HfTaSiGe (#47) / PBEsol (remark: doubtful: it includes the strain energy of another functional's geometry) / formation energy -0.4 eV per atom
tin germanide (SnGe2) (#139) / PBE / formation energy 0.2 eV per atom
Na5LiF6 (P-3m1) / SevenNet-0 (machine-learned potential) / formation energy -2.7 eV per atom
aluminum antimonide (AlSb) (#8), starting from the P1 structure / PET-MAD-S 1.6 (machine-learned potential) / formation energy 0.1 eV per atom; vs experimental value: AlSb (F-43m): formation enthalpy = -12.034 kcal/mol (298 K)
sodium cobalt bismuth oxide (NaCoBiO4) (#95) / PBE+U / formation energy -1.5 eV per atom
WMoS2Se2 (Pm) / PET-OMAD-S+D3(BJ) (machine-learned potential) / formation energy -0.8 eV per atom
sodium chromium oxide (Na2Cr6O13) (#12) / PBE+U / formation energy -2.0 eV per atom
yttrium indium nitride (YInN2) (#139) / LDA (remark: doubtful: it includes the strain energy of another functional's geometry) / formation energy -1.1 eV per atom